Computed values

## Hf2CrRh (P4/mmm)
DFT (r2SCAN) results
magnitude of e²qQ/h at the Cr site: 10.1 MHz
Cr NQR frequency ν_NQR (highest line): 5.07 MHz
electric field gradient (EFG) Vzz at rhodium nuclei: -6.57 ×10²¹ V/m²
rhodium electric field gradient (EFG) asymmetry parameter: 0.00

## CuLuSrS3 (No. 63)
r2SCAN shifted to the HSE06 gap results
calculated absorption edge offset above Eg: 0.76 eV
direct absorption onset at α = 10 μm⁻¹: 4.15 eV
absorption coefficient at 589 nm from direct transitions: 0.00 per μm
ideal solar conversion efficiency of a 0.5 micron thick PV cell without phonon-assisted absorption: 4.3 %

## SrCaSn2O6 (Pmn21), 119Sn Mössbauer spectrum
DFT (r2SCAN) results
δ(Sn) relative to CaSnO3 or SnO2: 0.07 mm/s
quadrupole splitting ΔEQ of Sn: -0.12 mm/s
electric field gradient (EFG) Vzz at tin nuclei: 1.26 ×10²¹ V/m²
tin electric field gradient (EFG) asymmetry parameter: 0.84

## CuNi3Sr2Si2 (No. 156)
DFT (r2SCAN) results
atomic volume: 18.6 Å^3/atom

## Cr2Mn4MgO12 (No. 5)
r2SCAN+U+rVV10 results
average Mg Bader charge: 1.78 e
average Mn Bader charge: 1.97 e
average Cr Bader charge: 1.86 e
average O Bader charge: -1.12 e

## KCm2NbO6 (C2/m)
r2SCAN shifted to the HSE06 gap results
index of refraction at 589 nm for light polarized 26° from the c-axis: 2.05
n (λ = 589 nm, E at 10° to a): 2.07
index of refraction along b at a wavelength of 589 nm: 2.07

## NiPrB4 (No. 139)
DFT (r2SCAN) results
interband contribution to ε2 at 3 eV: 11
interband contribution to ε2 at 5 eV: 7.3

## Al6Ga2Rh (No. 189)
DFT (r2SCAN) results
bandwidth of hyperbolic dispersion: 0.00 eV
average interband ε₂ between 800 and 2500 nm: 32

## In3PdCa6 (No. 11)
DFT (r2SCAN) results
plasma energy: 1.56 eV
√⟨v_F²⟩: 2.45 ×10⁵ m/s
product of resistivity and mean free path: 54.4 ×10⁻¹⁶ Ω m²
ωp,min: 1.11 eV
largest intraband plasma frequency: 2.07 eV
figure of merit ρλ along the optimal transport axis: 33.6 ×10⁻¹⁶ Ω m²

## Ga7PtLa2 (No. 99)
DFT (r2SCAN) results
bulk resistivity times mean free path along the axis where the product is largest: 63.1 ×10⁻¹⁶ Ω m²

## Ti5Fe4Ir (P4/mmm)
DFT (r2SCAN) results
real part of the dielectric function at 633 nm: 3.9
imaginary relative permittivity (2nk) at 633 nm: 22

## Pt2ZnAl2 (P4/mbm)
DFT (r2SCAN) results
plasma energy: 5.74 eV
√⟨v_F²⟩: 9.05 ×10⁵ m/s
product of resistivity and mean free path: 14.8 ×10⁻¹⁶ Ω m²
ωp,min: 5.07 eV
largest intraband plasma frequency: 6.04 eV
figure of merit ρλ along the optimal transport axis: 14.3 ×10⁻¹⁶ Ω m²